Simulation summary

Compound  System  Method  Remark  Result
Si(100)-(2×1):H with one H bonded to each Si of every dimer  band of the antisymmetric C-H stretch of CH2 bonded to C and N (one mode per cell) at the reacting site after the step Si-H* + Hf(NEtMe)4 → Si-Hf(NEtMe)3* + HNEtMe, in-plane cell area of 1.2 nm²  r2SCAN+rVV10  the product may have lower forms  band position (harmonic approximation) 2935 cm-1; anharmonic wavenumber estimated from a Morse potential 2796 cm-1; harmonic freq. (deuterated, H → D) 2171 cm-1
amorphous SiO2 with a surface OH density of 4.1 nm⁻²  band of the Si-O stretch of OH bonded to Si (mixed with the motion of the slab's own bonds; the lower in wavenumber of 2 such; one mode per cell) at the reacting site after the step O-H* + SiMe3(NMe2) → O-SiMe2(NMe2)* + CH4, in-plane cell area of 1.5 nm²  r2SCAN+rVV10  such values missed their lab check in r2SCAN+rVV10; one small patch, and a learned potential made the glass; noisy force constants; the product may have lower forms  band position (harmonic approximation) 940 cm-1